{"compound": "Ga2AlN3", "space_group": "P3m1, trigonal", "system": "+1% (0001) biaxial strain", "method": "PET-MAD-S 1.6 (machine-learned potential)", "lowest optical phonon frequency at Γ (imaginary shown as negative) [cm⁻¹]": 128.6}
{"compound": "Ba2TiRuO6", "space_group": "P4/mmm, tetragonal", "method": "MACE-MPA-0 (machine-learned potential)", "lowest optical phonon frequency at Γ (imaginary shown as negative) [cm⁻¹]": -174.1}
{"compound": "Li2ScBiS4", "space_group": "C2/m, monoclinic", "method": "PET-MAD-S 1.6+D3(BJ) (machine-learned potential)", "lowest optical phonon frequency at Γ (imaginary shown as negative) [cm⁻¹]": 82.66}
{"compound": "CuAu-ordered GaAs0.5Sb0.5", "method": "PET-OMat-S (machine-learned potential)", "lowest optical phonon frequency at Γ (imaginary shown as negative) [cm⁻¹]": 64.00}
{"compound": "CdCl2-type NiCl2", "space_group": "R-3m, rhombohedral", "system": "-3% (0001) biaxial strain", "method": "MACE-MPA-0+D3(BJ) (machine-learned potential)", "lowest optical phonon frequency at Γ (imaginary shown as negative) [cm⁻¹]": 156.5}
{"compound": "GdPd2P2", "space_group": "I4/mmm, tetragonal", "method": "DFT-r2SCAN", "lowest optical phonon frequency at Γ (imaginary shown as negative) [cm⁻¹]": 56.84}
{"compound": "ordered LiCl0.8Br0.2", "space_group": "I4/mmm, tetragonal", "method": "DFT-PBEsol", "lowest optical phonon frequency at Γ (imaginary shown as negative) [cm⁻¹]": 64.13}
{"compound": "CuMnCl4", "space_group": "Cmmm, orthorhombic", "method": "DFT-PBE", "remark": "doubtful: it relaxed to a cell whose proportions differ from the given one's by over 8%", "lowest optical phonon frequency at Γ (imaginary shown as negative) [cm⁻¹]": 27.77}
{"compound": "In8P7As", "space_group": "Cm", "method": "PET-MAD-S 1.6 (machine-learned potential)", "lowest optical phonon frequency at Γ (imaginary shown as negative) [cm⁻¹]": 50.95}
{"compound": "ε-InSe", "space_group": "P-6m2, hexagonal", "system": "-1.5% (0001) biaxial strain", "method": "PET-OMAD-S+D3(BJ) (machine-learned potential)", "lowest optical phonon frequency at Γ (imaginary shown as negative) [cm⁻¹]": -29.59}
{"compound": "GeSc2Se2Te2", "space_group": "Pmm2, orthorhombic", "method": "PET-OMAD-S (machine-learned potential)", "lowest optical phonon frequency at Γ (imaginary shown as negative) [cm⁻¹]": -82.21}
{"compound": "hexagonal GaN", "observed": "electronic permittivity 5.35 (wurtzite, high-frequency), refractive index 2.6 (near the band-gap wavelength)", "method": "DFT-PBEsol", "lowest optical phonon frequency at Γ (imaginary shown as negative) [cm⁻¹]": 137.9, "average ε∞": 5.847, "direction-averaged n(0)": 2.418}
{"compound": "2H-CuGaO2", "system": "+1% (0001) biaxial strain", "method": "DFT-r2SCAN", "lowest optical phonon frequency at Γ (imaginary shown as negative) [cm⁻¹]": 52.63, "average ε∞": 5.426, "direction-averaged n(0)": 2.329}
{"compound": "TaSi4C5", "space_group": "P3m1", "method": "PET-OMat-S (machine-learned potential)", "lowest optical phonon frequency at Γ (imaginary shown as negative) [cm⁻¹]": 76.98}
{"compound": "InAlPSb", "space_group": "P3m1", "method": "DFT-PBEsol", "lowest optical phonon frequency at Γ (imaginary shown as negative) [cm⁻¹]": 46.82}
{"compound": "ordered In0.75Ga0.25Se0.75S0.25", "space_group": "P3m1, trigonal", "system": "-1.2% (0001) biaxial strain", "method": "PBE+D3(BJ)", "lowest optical phonon frequency at Γ (imaginary shown as negative) [cm⁻¹]": 18.87}
{"compound": "Ba2CuWSe6", "space_group": "I4/m", "method": "PET-OMat-S (machine-learned potential)", "lowest optical phonon frequency at Γ (imaginary shown as negative) [cm⁻¹]": -55.19}
{"compound": "ordered Hg0.5Cd0.5S0.5Te0.5", "space_group": "R3m, rhombohedral", "method": "MACE-MPA-0 (machine-learned potential)", "lowest optical phonon frequency at Γ (imaginary shown as negative) [cm⁻¹]": 33.33}
{"compound": "ordered In0.25Ga0.75Se0.75S0.25", "space_group": "P3m1, trigonal", "system": "under 1 GPa pressure", "method": "PBE+D3(BJ)", "lowest optical phonon frequency at Γ (imaginary shown as negative) [cm⁻¹]": 27.78}
{"compound": "ordered Ba0.5Sr0.5Sb2O6", "space_group": "P2/m, monoclinic", "method": "DFT-PBEsol", "lowest optical phonon frequency at Γ (imaginary shown as negative) [cm⁻¹]": 60.65}
{"compound": "InGaPBi", "space_group": "R3m, rhombohedral", "method": "PET-OMat-S (machine-learned potential)", "lowest optical phonon frequency at Γ (imaginary shown as negative) [cm⁻¹]": 39.22}
{"compound": "ordered Ge0.25Si0.75O2", "space_group": "Immm, orthorhombic", "system": "under 6 GPa pressure", "method": "rigid-ion Morse (force field)", "lowest optical phonon frequency at Γ (imaginary shown as negative) [cm⁻¹]": 233.4}
{"compound": "LuTi2S4I", "space_group": "P4/mmm, tetragonal", "method": "SevenNet-l3i5 (machine-learned potential)", "lowest optical phonon frequency at Γ (imaginary shown as negative) [cm⁻¹]": 26.62}
{"compound": "Ga3As2Sb", "space_group": "Imm2", "system": "-3% biaxial strain in the (100) plane", "method": "DFT-PBEsol", "lowest optical phonon frequency at Γ (imaginary shown as negative) [cm⁻¹]": 55.58}